Computed values

| Formula | System | Functional | Remark | Result |
|---|---|---|---|---|
| Cu(111) under a methylated silica monolayer that faces it with 4 metal-bound oxygens per Si8O12 cell | a model of a low-k dielectric | r2SCAN+rVV10 | not checked against measurements; an idealized interface | energy gained as the hydroxylated monolayer bonds to the metal and releases H2 (positive if favorable) 0.386 J/m² |
| GaP (gallium(III) phosphide) | vacancy on the P sublattice, charge state +3 | HSE06 | a lower structure may have been missed; this charge state may not be the stable one | radial distance r from the vacancy site to each of the 4 nearest Ga atoms 2.89 Å |